We ran DFT-r2SCAN on Ag5H2F12 (P2_1/c) and found that its density is 5.29 g/cm³, its energy above competing phases is 5 meV/atom and its cohesive energy is 2.95 eV/atom.

When Cu3ScO3 (P2) is calculated with DFT-r2SCAN, the net magnetic moment is 0.0 μB/atom.

When hafnium(IV) telluride (HfTe2) (R-3m) is calculated with rev-vdW-DF2, the volume is 31 Å³/atom.

When Rb2FeAl3 (Pmma) is calculated with DFT-r2SCAN, the computed band gap is 0.0 eV.